Calculated properties

Hg2SnSiP4 in I-4
functional: DFT (PBEsol)
Debye temperature (elastic): 282.8 K

Cu2ZnZrSe4 in I-4
functional: DFT (PBEsol)
Debye temperature (elastic): 184.5 K

RbKLi2Se2 in P4mm
functional: DFT (PBEsol)
Debye temperature (elastic): 239.7 K

SrAg₂Se₂ in P3̄m1
functional: HISS+SOC
Debye temperature (elastic): 218.4 K